formula	space group	functional	DOS within ~0.4 eV of EF [states/eV per atom]
orthorhombic ZnNi2Ca2	#71	r²SCAN+rVV10	0.514
tetragonal MoWNb2	#123	HSE03	0.617